First-principles data

tetragonal AuAg2SiSe4 (space group #121) by PET-MAD-S 1.6 (machine-learned potential) (remark: without LO-TO splitting) => highest zone-center phonon frequency 377 cm-1